When the (111) facet of LaAg10Al2 (Fmmm) is calculated with DFT (r2SCAN), the surface energy σ is 0.99 J/m^2. When the (30-1) surface of LaSc3Te6 (P21/m) is calculated with DFT (r2SCAN), the surface energy σ is 0.37 J/m^2. When the (10-13) surface of La2NiP2 (P63/mmc) (no spin) is calculated with DFT (r2SCAN), the surface energy σ is 1.07 J/m^2. We ran DFT (r2SCAN) on the (21-30) facet of Hf2RuAl3 (P6_3/mmc) and found that its surface energy σ is 2.02 J/m^2. We ran r²SCAN+rVV10 on the (01-12) facet of InSnSb (P3m1) and found that its surface energy σ is 0.57 J/m^2. When the (010) facet of BaSn3S4 (P2_1/c) is calculated with r²SCAN+rVV10, the surface energy σ is 0.33 J/m^2. When the (011) surface of Er4CdS2 (Cmcm) is calculated with DFT (r2SCAN), the surface energy σ is 1.13 J/m^2. We ran DFT (r2SCAN) on the (010) facet of Mg2AuTaO6 (P2_1/m) (remark: perhaps lowered by a distortion) and found that its surface energy σ is 1.05 J/m^2. When the (0001) facet of SnTaS2 (P6_3/mmc) is calculated with DFT-PBEsol, the surface energy σ is 0.44 J/m^2. When the (001) surface of Li2Ca6Zn (Fmmm) is calculated with DFT (r2SCAN), the surface energy σ is 0.50 J/m^2. We ran DFT (r2SCAN) on the (110) facet of GaTi3N4 (Pm-3m) and found that its surface energy σ is 0.97 J/m^2. We ran DFT-PBEsol on the (012) facet of Ag3Au2Sn (Fddd) and found that its surface energy σ is 0.91 J/m^2.